Simulation summary

formula  space group  case  functional  remark  result  lab value
Ti-Mo-Al compound TiMoAl₄  Imma, orthorhombic  -  HSE06  -  electronic DOS in a window of about ±0.4 eV centered on the Fermi energy 0.286 states/eV per atom; electron spin polarization in an energy window around EF -1.67 %; max. atomic spin moment ms 0.528 μB  -
Hf₄Bi₅Sb₃ (hafnium bismuth antimonide)  Fmm2, orthorhombic  -  OFR2  doubtful  electronic DOS in a window of about ±0.4 eV centered on the Fermi energy 0.350 states/eV per atom  -
Sr-Au-Ag compound SrAuAg  Pnma, orthorhombic  (110)-oriented surface, t_film = 6.0 Å  HSE06  -  electronic DOS in a window of about ±0.2 eV centered on the Fermi energy 0.245 states/eV per atom  -
Ac₄CoCl₅ (actinium cobalt chloride)  Immm, orthorhombic  (100)-oriented surface, t_film = 4.0 Å  PBEsol  -  work function 2.53 eV  -
ordered Hf₀.₂₅Zr₀.₇₅Sb₀.₅As₀.₅  P3m1, trigonal  Bi_As (next to 6 Zr), substitution level 1/8  PBEsol  -  electronic DOS in a window of about ±0.4 eV centered on the Fermi energy 0.334 states/eV per atom  -
BaCuSb  P63/mmc  (11-20) surface, 6.8 Å film  r2SCAN  -  conduction band minimum below the vacuum level 2.89 eV  -
Pb₇S₅Se₂  C2/m, monoclinic  Sn_Pb (site 1 of 4), substitution level 1/21  r2SCAN+rVV10+SOC  doubtful: it includes the strain energy of another functional's geometry  energy of substitution 0.28 eV  -
Na₂LiLu₃Rh₃Sb₃  Imm2, orthorhombic  -  WC  doubtful: it includes the strain energy of another functional's geometry  enthalpy of formation -0.65 eV per atom  -
Zr5NbBC4  C2/m  -  HSE03  -  computed bandgap 0.00 eV  -
Hf₅MoN₆ (hafnium molybdenum nitride)  P6̄2m, hexagonal  -  PET-OMat-S (machine-learned potential)  -  lowest zone-centre optic mode frequency (negative when imaginary) 119.5 cm-1  -
LiTi₃O₆ (lithium titanium oxide)  R3, rhombohedral  V_Ti× (site 2 of 3), vs. pure elements, 40 atoms/cell  PBEsol  -  formation energy 2.88 eV  -
Ni4Bi2Sb2As3P  P1  -  MS-PBEl  -  electronic DOS in a window of about ±0.4 eV centered on the Fermi energy 0.392 states/eV per atom  -
Ti-Ni-Zn compound TiNi₃Zn₂  P3̄m1, trigonal  -  HSE06  -  electronic DOS in a window of about ±0.4 eV centered on the Fermi energy 0.507 states/eV per atom  -
NbCoTe₂ (niobium cobalt telluride)  P3m1, trigonal  -  LDA  -  computed widest gap in the density of states around EF 0.539 eV; computed occupied-unoccupied gap 0.539 eV  -
CoCrAs2  Pmn21  -  HISS  -  computed bandgap 0.00 eV  -
Cs₂CdNiF₆ (cesium cadmium nickel fluoride)  Fm3̄m, cubic  Zn_Cd, substitution level 1/4  HLE16  not the ground state  total magnetization of the cell 8.002 μB; max. atomic spin moment ms 1.651 μB  -
GdLa₂O₃ (gadolinium lanthanum oxide)  P3̄m1, trigonal  (101̄0)-oriented surface, t_film = 6.1 Å  PBEsol  -  work function 2.99 eV  -
Ca-Mg-Ag-Au compound CaMgAg₂Au₃  C2, monoclinic  -  HSE06  -  average volume per atom 19.9 Å³/atom  -
NiAs-type MgSe  P6₃/mmc, hexagonal  (101̄0)-oriented surface, t_film = 10.0 Å  HSE06  -  computed direct band gap 2.975 eV  bulk MgSe (zincblende, F-43m): band gap 4.0 eV
Fe-Pt-Ni compound Fe₂PtNi  R3̄m, rhombohedral  (101̄0)-oriented surface, t_film = 6.0 Å  r2SCAN  -  work function 4.74 eV  -
Sr₂SnS₃ (strontium tin sulfide)  C2/c, monoclinic  (001)-oriented surface, t_film = 4.0 Å  PET-OMat-S (machine-learned potential)  -  surface energy γ 0.51 J/m²  -
La2ZrRh4Sb3  P-4m2  neutral Zr-on-Rh antisite (site 3 of 3), 30-atom cell, from the pure elements  HSE06  doubtful: it includes the strain energy of another functional's geometry  formation energy 3.76 eV  -
CaHgO₂ (calcium mercury oxide)  R3̄m, rhombohedral  -  HSE06  -  lattice parameter a 3.603 Å; lattice parameter c 18.65 Å; volumetric mass density 6.480 g/cm3; avg. NN distance rNN 2.061 Å; shortest interatomic distance 1.956 Å  -
Y₄IrTe₃ (yttrium iridium telluride)  Cmmm, orthorhombic  Y_Te× (site 1 of 2), vs. pure elements, 32 atoms/cell  SG4  doubtful: it includes the strain energy of another functional's geometry  formation energy 4.53 eV  -